First-principles data

trigonal Zr2GeSn (P3m1) | revPBE | DOS within ~0.2 eV of EF 0.747 states/eV per atom
orthorhombic HfNbTi2Si4 (Pmmm), under 7.5 GPa | GGA-PBEsol | DOS within ~0.2 eV of EF 0.517 states/eV per atom
Bi2TiAlO6 (Fm-3m), at 6 GPa | GGA-PBEsol (remark: doubtful) | DOS within ~0.2 eV of EF 0.318 states/eV per atom
orthorhombic MnNbC2 (Amm2) | GGA-PBE | DOS within ~0.2 eV of EF 0.510 states/eV per atom | ⟨vF⟩ 3.626 10⁵ m/s | spin polarization near EF -32.11 % | maximum local spin moment 0.962 μ_B
δ-AuSn | GGA-PBE | DOS within ~0.2 eV of EF 0.332 states/eV per atom | ⟨vF⟩ 11.52 10⁵ m/s
β-tin Si (I41/amd) | GGA-PBEsol | DOS within ~0.2 eV of EF 0.353 states/eV per atom | ⟨vF⟩ 12.71 10⁵ m/s
monoclinic NiAl7 (C2/m), under biaxial strain of -0.75% in the (001) plane | r²SCAN (remark: doubtful: the k-mesh, or the interpolation on it, may be too coarse) | DOS within ~0.2 eV of EF 0.380 states/eV per atom
trigonal WMo2 (P-3m1) | MS2 | DOS within ~0.2 eV of EF 0.527 states/eV per atom | ⟨vF⟩ 7.814 10⁵ m/s
tetragonal CuGaBTe4 (I-4) | GGA-PBE | DOS within ~0.2 eV of EF 0.395 states/eV per atom
orthorhombic NbRh (Pmma) | GGA-PBE | DOS within ~0.2 eV of EF 1.029 states/eV per atom | ⟨vF⟩ 3.983 10⁵ m/s
orthorhombic Pt2CoGe2 (Amm2), under 2.5 GPa | optB86b-vdW | DOS within ~0.2 eV of EF 0.542 states/eV per atom
monoclinic PtCo2Pd5 (Pm) | r²SCAN | DOS within ~0.2 eV of EF 0.840 states/eV per atom | spin polarization near EF -60.93 % | maximum local spin moment 2.196 μ_B